Simulation summary

gas-phase dissociative electron attachment e⁻ + Ru(NMe2)2 → Ru(NMe2)⁻ + NMe2
functional: r2SCAN-D4//ωB97X-D3(BJ)
remark: not checked against measurements
thermochemical threshold energy at 0 K: 2.21 eV

gas-phase dissociative electron attachment e⁻ + Ru(allyl)I(CO)2 → Ru(allyl)I(CO)⁻ + CO
functional: B2GP-PLYP-D3(BJ)//ωB97X-D3(BJ)
remark: not checked against measurements
thermochemical threshold energy at 0 K: -0.48 eV

gas-phase dissociative ionization e⁻ + Ga(MeCp) → Ga⁺ + MeCp + 2 e⁻
functional: r2SCAN-D4//ωB97X-D3(BJ)
remark: not checked against measurements
thermochemical threshold energy at 0 K: 9.63 eV

the gas-phase dissociative ionization e⁻ + BClI2 → BClI⁺ + I + 2 e⁻
functional: B2GP-PLYP-D3(BJ)//ωB97X-D3(BJ)
remark: not checked against measurements
thermochemical threshold energy at 0 K: 10.32 eV

ZrHF$_2$⁺ + F + 2e⁻ channel in electron ionization of gaseous ZrHF$_3$
functional: B2GP-PLYP-D3(BJ)//ωB97X-D3(BJ)
remark: not checked against measurements
thermochemical threshold energy at 0 K: 14.56 eV

gas-phase reaction e + GeHI$_2$ → GeI$_2$ + H⁺ + 2e
functional: ωB97M-V//ωB97X-D3(BJ)
remark: not checked against measurements
thermochemical threshold energy at 0 K: 14.93 eV

gas-phase dissociative ionization e⁻ + MoMeF4 → MoMeF3⁺ + F + 2 e⁻
functional: B2GP-PLYP-D3(BJ)//ωB97X-D3(BJ)
remark: not checked against measurements
thermochemical threshold energy at 0 K: 12.84 eV

the gas-phase dissociative electron attachment e⁻ + AlMe(SiH3) → Al(SiH3) + CH3⁻
functional: PBE0-D3(BJ)//ωB97X-D3(BJ)
remark: not checked against measurements
thermochemical threshold energy at 0 K: 2.25 eV

gas-phase ion-pair formation e⁻ + InMe2Br → InMeBr⁺ + CH3⁻ + e⁻
functional: CCSD(T)//ωB97X-D3(BJ)
remark: not checked against measurements
thermochemical threshold energy at 0 K: 9.45 eV

the gas-phase ion-pair formation e⁻ + Ru(CO)3(N2) → Ru(CO)2(N2)⁻ + CO⁺ + e⁻
functional: B2GP-PLYP-D3(BJ)//ωB97X-D3(BJ)
remark: not checked against measurements
thermochemical threshold energy at 0 K: 14.12 eV

gas-phase dissociative ionization e⁻ + Ir(hfac)(C2H4) → Ir(C2H4) + hfac⁺ (rearranged) + 2 e⁻, hfac: hexafluoroacetylacetonato
functional: PBE0-D3(BJ)//ωB97X-D3(BJ)
remark: not checked against measurements
thermochemical threshold energy at 0 K: 14.02 eV

gas-phase dissociative electron attachment e⁻ + Et2S → CH3CH2SCH2⁻ + CH3, parent molecule: diethyl sulfide
functional: PBE0-D3(BJ)//ωB97X-D3(BJ)
remark: not checked against measurements
thermochemical threshold energy at 0 K: 2.87 eV